DFT results

* 4H-silicon carbide, Al_Si-Si_C, on the quasi-cubic site of C and the quasi-cubic site of Si, net spin 1 μB at charge 0 and 0 μB at charge -1: DD-r²SCAN (remark: the pair isn't bound at some charges) ΔQ (0/-1) 1.05 amu^½ Å, ΔR_max between charge states 0 and -1 0.15 Å
* In-Ga-Zn oxide (amorphous, 5:1:3 metal atomic ratio), In atom (bonded to 6 O; 3.87 Å from the defect) at interstitial H (charge -1; as H on metal; nearest metals In at 2.0 Å, In at 2.0 Å, Zn at 2.6 Å, Zn at 3.0 Å and Ga at 3.2 Å): LAK on r²SCAN geometries (remark: such values missed their lab check, which had only other elements; a learned potential made the glass; usually not the lowest form at this charge) ¹¹⁵In quadrupole coupling C_Q (eQV_zz/h) 103 MHz
* the reaction SiHBr2* → SiBr2* + H* on Si-terminated hexagonal MoSi2(10-11): rev-vdW-DF2 (remark: this method missed its lab check; the surface itself rearranges; a bond is so stretched that an adsorbate may be little more than its pieces; no saddle, as the path falls straight to the products) barrier along the proposed path, relative to the adsorbed reactant 0.13 eV
* Pca2₁ Hf₀.₅Zr₀.₅O₂ with 12.5% Ta on cation sites and 6.25% N on anion sites, cell and ions relaxed to zero stress, single Hf₁₄Zr₁₄Ta₄O₆₀N₄ SQS cell: r²SCAN+rVV10 (remark: not checked against measurements) a 5.238 Å, lattice constant b 5.018 Å, c-axis lattice parameter 5.055 Å
* the reaction CCC* → C2* + C* on Co/Si-terminated CoSi2(110): RPBE//rev-vdW-DF2 activation energy from the adsorbed reactant 1.89 eV
* hydroxylated (010) face of beta-Ga₂O₃ bearing 5.8 terminal and 5.8 bridging OH groups per square nanometer, F atom (in F5W; bonded to W; accepting an H bond from O; one of 4 alike) of the adsorbed product of the step O-H* + WF6 → O-WF5* + HF, areal coverage of 0.73 per square nanometer: r²SCAN ΔSCF on r²SCAN+rVV10 geometries (remark: not checked against measurements; the product may have lower forms) F 1s XPS chemical shift referenced to the F atom bonded to W in the free WF₆ molecule -2.37 eV, initial-state contribution to the F 1s core-level shift relative to F bonded to W in gas-phase WF₆ -1.27 eV, final-state component ΔE_final of the F 1s shift from F bonded to W in WF₆ gas -1.10 eV
* WN (space group Pm-3m), Br migration by the interstitial mechanism, at rest Br takes a site of N and pushes that atom out, under 1 bar each of HBr and H2, as if the solution stayed dilute and no compound formed: PBEsol + harmonic transition-state theory on rescaled r²SCAN geometries and vibrations (remark: not checked against measurements; the lowest interstitial has a host atom off its site, which may take a high barrier to reach; in the undisturbed crystal it would dissolve less, bind to vacancies much more strongly and perhaps move faster; the small cell strains the interstitial, raising its energy; one saddle of the network is mostly a move of host atoms, with an assumed prefactor; a lower path may have been missed) log₁₀ of the permeability Φ (atoms m⁻¹ s⁻¹) at 100 °C -116.4, log₁₀ of the permeability Φ (atoms m⁻¹ s⁻¹) at 400 °C -57.3, log₁₀ of the permeability Φ (atoms m⁻¹ s⁻¹) at 800 °C -29.8
* the reaction Al(CH3)3F* + PtF5* → Al(CH3)2F* + Pt(CH3)F5* on Pt(111): RPBE//rev-vdW-DF2 (remark: this method puts whole depositions too far uphill; a bond is so stretched that an adsorbate may be little more than its pieces) reaction energy with each species adsorbed separately -1.19 eV